Q: What does r²SCAN give for Sr<sub>3</sub>Rh<sub>3</sub>Sn (No. 63)?
A: The mean Sr Bader volume is 20.2 Å3, the mean Rh Bader volume is 28.6 Å3 and the mean Sn Bader volume is 28.6 Å3.

Q: What does r²SCAN give for SrFe<sub>4</sub>Al<sub>8</sub> (No. 139)?
A: The C<sub>abs</sub>/V of a small sphere in water (400–700 nm) is 14 μm²/μm³ and the C<sub>abs</sub>/V of a small sphere in water (700–1350 nm) is 5.9 μm²/μm³.

Q: What does r²SCAN+rVV10 give for CsHg<sub>2</sub>InCl<sub>4</sub> (No. 1)?
A: The splitting of the top two valence bands is 1.36 eV.

Q: What does r²SCAN give for LiPa<sub>2</sub>Pt<sub>3</sub> (No. 12)?
A: The mean imaginary dielectric constant ε₂ due to interband transitions at wavelengths of 800 to 2500 nm is 37.